(100)-oriented ordered Mg₀.₄Zn₀.₆S surface in Imm2, 5.8-Å-thick slab by HSE06 hybrid DFT => calculated lowest direct bandgap 3.843 eV